Computed values

DFT (LDA) predicts that a tellurium atom occupying a bromine lattice site in CuH6N2Br (C2/c, no. 15) (16.7% Te) has a total spin magnetic moment of the cell of 0.995 Bohr magnetons and a maximum site-projected spin moment of 0.203 Bohr magnetons.
DFT-PBEsol predicts that a molybdenum atom occupying a rhenium lattice site in scheelite-type ReRbO4 (1 in 8) has a total spin magnetic moment of the cell of 1 Bohr magnetons and a maximum site-projected spin moment of 0.198 Bohr magnetons.
DFT (LDA) gives a neutral fluorine vacancy in ZnCaRb2F6 (Fm-3m, no. 225) (40-atom cell) (remark: doubtful: the run may have ended in a false, metastable or unconverged electronic or spin state) a total spin magnetic moment of the cell of 0.000 Bohr magnetons and a maximum site-projected spin moment of 0.000 Bohr magnetons.
rVV10 predicts that a neutral V-on-Te antisite (site 1 of 4) in Mo3VTe8 (P-6m2) (36-atom cell) (remark: doubtful: the moment doesn't fit the electron count, so bands are partly filled on this k-mesh) has a total spin magnetic moment of the cell of 3.375 Bohr magnetons and a maximum site-projected spin moment of 0.986 Bohr magnetons.
DFT-r2SCAN gives a nitrogen atom occupying a sulfur lattice site in BeNa2S2 (C2/c, no. 15) (1 in 12) a total spin magnetic moment of the cell of 1.002 Bohr magnetons and a maximum site-projected spin moment of 0.531 Bohr magnetons.
DFT (LDA) predicts that a neutral hydrogen vacancy (site 2 of 2) in K4H2ClBr (P2/m, no. 10) (32-atom cell) has a total spin magnetic moment of the cell of 1 Bohr magnetons and a maximum site-projected spin moment of 0.185 Bohr magnetons.
DFT-PBEsol gives a manganese atom occupying a germanium lattice site in stannite-type ZnCu2GeSe4 (1 in 4) a total spin magnetic moment of the cell of 3.005 Bohr magnetons and a maximum site-projected spin moment of 3.410 Bohr magnetons.
DFT-PBEsol predicts that a neutral lithium vacancy in TaLiNa2S4 (P-42m, no. 111) (32-atom cell) has a total spin magnetic moment of the cell of 1 Bohr magnetons and a maximum site-projected spin moment of 0.117 Bohr magnetons.
DFT-PBEsol predicts that a silicon atom occupying a tellurium lattice site in zinc-blende BeTe (1 in 27) (remark: doubtful: the moment doesn't fit the electron count, so bands are partly filled on this k-mesh) has a total spin magnetic moment of the cell of 1.25 Bohr magnetons and a maximum site-projected spin moment of 0.250 Bohr magnetons.
optB86b-vdW+U+SOC predicts that a neutral potassium vacancy (20-fold site) in glaserite-type V2YbK3O8 (28-atom cell) (remark: 4f levels left out; 4f moments left out) has a total spin magnetic moment of the cell of 1.001 Bohr magnetons, a maximum site-projected spin moment of 0.142 Bohr magnetons and a largest absolute orbital contribution to an atom's magnetic moment of 0.002 Bohr magnetons.
HSE06+SOC predicts that Au substituting for Ga (site 1 of 3) in Ga7Te10 (R32) (1 in 14) (remark: doubtful) has a total spin magnetic moment of the cell of 0.000 Bohr magnetons.
DFT-HSE06 gives a bismuth atom occupying a sulfur lattice site (next to 1 Co and 3 Cr) in GaCoCr4S8 (F-43m, no. 216) (1 in 32) a total spin magnetic moment of the cell of 57 Bohr magnetons and a maximum site-projected spin moment of 3.304 Bohr magnetons.
r2SCAN+rVV10 gives a neutral O vacancy in HgMnO3 (R-3) (40-atom cell) a total spin magnetic moment of the cell of 0.000 Bohr magnetons and a maximum site-projected spin moment of 2.673 Bohr magnetons.
rVV10 predicts that a neutral chlorine vacancy (2-fold site) in NbCl3Br (C2/m, no. 12) (30-atom cell) has a total spin magnetic moment of the cell of 1 Bohr magnetons and a maximum site-projected spin moment of 0.135 Bohr magnetons.
AM05 gives a neutral native phosphorus interstitial in Cu2MgP2O8 (P1, no. 1) (26-atom cell) a total spin magnetic moment of the cell of 1.002 Bohr magnetons and a maximum site-projected spin moment of 0.386 Bohr magnetons.
DFT-HSE06 gives a bromine atom occupying a tellurium lattice site (site 1 of 4) in MoTaSe2Te2 (P3m1, no. 156) (1 in 12) (remark: doubtful) a total spin magnetic moment of the cell of 5.246 Bohr magnetons and a maximum site-projected spin moment of 0.523 Bohr magnetons.
DFT-PBEsol gives a gadolinium atom occupying an indium lattice site in delafossite InCuO2 (1 in 7) a total spin magnetic moment of the cell of 7 Bohr magnetons and a maximum site-projected spin moment of 6.834 Bohr magnetons.
r2SCAN+D4 predicts that a neutral indium vacancy (next to 4 P) in In2NP (Pmm2, no. 25) (24-atom cell) (remark: doubtful) has a total spin magnetic moment of the cell of 0.222 Bohr magnetons and a maximum site-projected spin moment of 0.034 Bohr magnetons.
DFT-PBEsol gives a fluorine atom occupying an oxygen lattice site in TiCaO3 (R-3, no. 148) (1 in 24) a total spin magnetic moment of the cell of 1 Bohr magnetons and a maximum site-projected spin moment of 0.302 Bohr magnetons.
TASK predicts that Te substituting for Sb (site 2 of 2) in Rb3KAg2Sb2 (Pm) (1 in 8) (remark: doubtful) has a total spin magnetic moment of the cell of 1 Bohr magnetons.
r2SCAN+rVV10 predicts that a neutral native vanadium interstitial in TlGeVCl6 (P312, no. 149) (27-atom cell) has a total spin magnetic moment of the cell of 11 Bohr magnetons and a maximum site-projected spin moment of 2.442 Bohr magnetons.
BLYP predicts that a neutral cesium vacancy (site 2 of 2) in Cs2BrClF2 (I4mm, no. 107) (30-atom cell) has a total spin magnetic moment of the cell of 0.996 Bohr magnetons and a maximum site-projected spin moment of 0.078 Bohr magnetons.
v2-sregTM gives a neutral phosphorus vacancy (site 4 of 6) in Al2InP3 (P3m1, no. 156) (48-atom cell) (remark: doubtful: the moment doesn't fit the electron count, so bands are partly filled on this k-mesh) a total spin magnetic moment of the cell of 0.588 Bohr magnetons and a maximum site-projected spin moment of 0.065 Bohr magnetons.
r2SCAN+rVV10 gives a neutral chlorine-on-manganese antisite defect in MnTl2Cl2Br4 (I4/mmm, no. 139) (36-atom cell) a total spin magnetic moment of the cell of 10 Bohr magnetons and a maximum site-projected spin moment of 3.162 Bohr magnetons.